{"formula": "clean Ir(111)", "case": "surface Ir atom (bonded to 9 Ir, and to C of the adsorbate; 0.1 Å above the adsorbate-free surface's top heavy atom) beside the adsorbed product of the step SiMe3* → SiMe2* + Me* (earlier: SiMe3(NMe2) dissociates at its bond to NMe2), surface concentration Γ = 0.98 nm⁻²", "xc": "RPBE ΔSCF on r2SCAN+rVV10 geometries", "remark": "its lab check passed, but had no case like this; the product may have lower forms", "Ir 4f7/2 binding energy (referenced to the Fermi level, calibrated to one measured line) [eV]": 60.52, "Ir 4f7/2 core-level shift with respect to the substrate line [eV]": -0.29}